First-principles data

According to r2SCAN meta-GGA, ThFeSbN (space group P4/nmm) has a density of 8.64 g/cm³, an energy above competing phases of 25 meV/atom and a cohesive energy of 5.56 eV/atom.
According to r²SCANh, monoclinic BaBiO3 (space group C2/m) has a magnetic moment of 0.00 μB/atom.
At the r2SCAN meta-GGA level, Mg2TaPt3 (space group P4/mmm) shows a bulk modulus of 161 GPa.
At the r2SCAN meta-GGA level, Co2LuO6Tl (space group Pmc21, orthorhombic) shows a magnetic moment of 0.00 μB/atom.
At the HSE06 hybrid DFT level, F4IKO (space group P1, triclinic) shows a calculated least direct gap of 6.80 eV.
In the lab, Sb2S3 (Pnma) shows a smallest direct gap of 1.72 eV (single crystal, optical absorption). According to HSE06 hybrid DFT, antimony trisulfide (space group Pnn2, orthorhombic) has a calculated least direct gap of 2.06 eV.
At the G0W0 from r²SCAN level, CaNaP (space group F-43m, cubic) (start: r²SCAN) shows a least direct gap by G0W0 from r2SCAN of 3.29 eV and an excess of the least direct gap over the band gap by G0W0 from r2SCAN of 0.19 eV.
Measurements on BiMnO3 (monoclinic perovskite, C2) find an ordered moment of 3.2 μB (for Mn, 20 K, neutron powder diffraction). Measurements on BiMnO3 (perovskite) find a saturation moment per atom of 0.72 μB. According to r²SCAN+U, bismuth manganite (space group R-3, rhombohedral) has a largest atomic moment of 4.07 μB, a magnetisation of 0.75 T and a lead of parallel spins over the best other order of 51 meV per magnetic atom.